compound  symmetry  method  remark  m_e* [m_e]
NbOBr2I  C2/m  r²SCAN+D3(BJ)  doubtful  2.40
RbLi2TeF  P4/mmm  PBEsol  -  0.29
KMgRhCl6  P312  LDA  doubtful  4.82
Pb2ZrHfO6  R3m, rhombohedral  r2SCAN  -  0.37
Zn2Cd2SeTe3  Amm2, orthorhombic  GLLB-SC  -  0.09
In2GaAl2As5  I-4m2, tetragonal  PBEsol  -  0.04
PbCdSSe  P3m1  LDA  doubtful  0.20
BaHfAs2O8  P-3  PBEsol  -  0.50
Sr3PtO4  I4/mmm, tetragonal  SOGGA11  -  0.81
NaYAs2O7  C2, monoclinic  r²SCAN+D3(BJ)  -  0.51
Cd2AsI  I-42d, tetragonal  r²SCAN-L  -  0.10
BeCdZn2Te4  R3m, rhombohedral  MS-PBEl  doubtful: the cell isn't fully relaxed  0.12
LiZrRhPb  F-43m, cubic  MS2  -  2.42
ZnSc2GeN4  Pm, monoclinic  PBEsol  -  0.22
ScAg2GaS4  I-4  r2SCAN  -  0.92
Ba2TlNbO6  I4/m, tetragonal  PBEsol  -  0.34
CsCd2BO3Cl2  R32, rhombohedral  PBEsol  -  0.52
Li2MgSnSe4  P2/m, monoclinic  HSE06  -  0.42
Na2InScS4  P-3m1, trigonal  PBEsol  -  0.64
ZnAlPSe  R3m, rhombohedral  PBEsol  doubtful  0.14
BiAuTe2  R-3m  OFR2  -  0.19
NbOsSb  F-43m, cubic  mTASK  -  0.30
BaIn2PbO6  R-3, rhombohedral  HISS  -  0.38
Sc2InAlN4  P4mm, tetragonal  r2SCAN  -  0.31